At the DFT (r2SCAN) level, an O atom (bonded to 1 In, 1 Ga and 1 Zn; 3.11 Å from the defect) at an O vacancy holding one H (charge +1; as H on metal; the missing O was bonded to 3 In and 1 Zn; nearest metals Zn at 1.8 Å, In at 2.2 Å, In at 2.3 Å, In at 2.5 Å and Zn at 3.0 Å) in InGaZnO4 in the amorphous state (remark: not checked against measurements; a learned potential made the glass; without the cell's charged background, about 0.2 eV higher per unit of positive charge; with the core hole its sign may differ) shows an O 1s binding energy shift without final-state effects, relative to the O average in the defect-free film of 0.06 eV and an O 1s BE shift (initial state only, same atom, defective minus pristine) of 0.10 eV.